Computed values

Zn4NiCuGa2 in #123 by r²SCAN (remark: doubtful) -> electronic density of states near the Fermi level (within about 0.2 eV) 0.288 states/eV per atom
VMo2Si2C5 in #156 by r²SCAN -> electronic density of states near the Fermi level (within about 0.2 eV) 0.518 states/eV per atom
ScTa2In3 in #65 by MS2 -> electronic density of states near the Fermi level (within about 0.2 eV) 0.593 states/eV per atom
La2FeIr4Ge3 in P-4m2 by optB88-vdW (remark: not the ground state) -> electronic density of states near the Fermi level (within about 0.2 eV) 0.595 states/eV per atom, spin polarisation near the Fermi level -17.72 %, largest on-site spin moment 2.494 Bohr magnetons